First-principles data

r2SCAN, from the optical spectrum run on KCuTe2 in P4/nmm, wavelength: 633, thickness: 10 finished: plasma energy of the free electrons = 5.30 eV
r2SCAN+rVV10 run on Ba₄Hg₂Te₃ in P3̄m1 finished: energy of formation = -1.56 eV per atom